Computed values

PET-OMat-S (machine-learned potential) predicts that a (1 1 0) slab of monoclinic CoGe (t_film = 7.1 Å) has an E_surf of 1.45 J/m^2. PBEsol gives Fe2CoNiB2 in Fmm2 a cell length a of 4.148 Å, a unit-cell edge length b of 6.930 Å, a length of lattice vector c of 7.131 Å, a ρ_calc of 8.130 g/cm^3, an average distance from each atom to its closest neighbor of 2.108 Å and a shortest nearest-neighbor distance of 2.074 Å. PBE predicts that PtPdNi2Si2Ge2 in Pm has a theoretical band gap Eg of 0.00 eV. PBE gives a neutral boron interstitial defect in MgZn2-type Be2Cr (36 atoms per supercell) (remark: doubtful) a maximum change in position of a host atom of 0.593 Å. EAM (force field) gives a (1 0 0) slab of B11 TiCu (t_film = 9.2 Å) an E_surf of 1.69 J/m^2. PBE gives a neutral platinum vacancy in PtPdTe2Se2 in Pm (24 atoms per supercell) a near-Fermi-level density of states (DOS, window half-width ≈ 0.4 eV) of 0.453 states/eV per atom. PET-OMat-S (machine-learned potential) predicts that the (11-20) surface of HfTiSbP in P63mc (3.7 Å film) has an E_surf of 1.03 J/m^2. r²SCAN+rVV10 predicts that a (1 0 1) slab of ThCr2Si2-type BaRh2As2 (t_film = 7.7 Å) (remark: doubtful: it includes the strain energy of another functional's geometry) has an E_surf of 1.00 J/m^2. PBE gives a (0 1 0) slab of Ta3CN2 in Amm2 (t_film = 4.6 Å) an average distance from each atom to its closest neighbor of 2.028 Å, a film thickness measured between the outermost atomic centers of 3.512 Å and a shortest nearest-neighbor distance of 2.005 Å. PBE+D3(BJ) gives a sheet of 3R-NbS2 in R3m (1 layer) a cleavage energy Ecl of 0.55 J/m^2. revPBE predicts that Sn substituting for Fe in rhombohedral BiFeO3 in R3c (1 in 6) (remark: doubtful: the moment doesn't fit the electron count, so bands are partly filled on this k-mesh) has a theoretical width of the largest electronic gap close to EF of 1.158 eV and a theoretical HOMO-LUMO energy gap ΔEHL of 0.000 eV. PBE predicts that Cd substituting for Ga in CaGa2As2 in R-3m (1 in 14) has a cell length a of 4.068 Å, a length of lattice vector c of 25.20 Å, an average of the 4 shortest interatomic distances from the doping site of 2.658 Å and a ΔV_atom/V_atom of 0.826 %. LDA gives a two-dimensional structure of HfTaTe4 in P2/m (2-layer stack) a near-Fermi-level density of states (DOS, window half-width ≈ 0.2 eV) of 0.527 states/eV per atom. PBEsol predicts that a neutral arsenic vacancy in TaNbAsP in Imm2 (supercell size: 36 atoms, reference: pure elements) has an E_f of 4.08 eV. rev-vdW-DF2 predicts that tantalum at the molybdenum position in NbMoSe2Te2 in P-6m2 (1 out of 4) has a substitutional energy of 0.03 eV. r²SCAN predicts that zirconium at the hafnium position (6-fold site) in Hf3Si2 in P4/mbm (Zr doping level: 8.33%) has a near-Fermi-level density of states (DOS, window half-width ≈ 0.4 eV) of 0.636 states/eV per atom.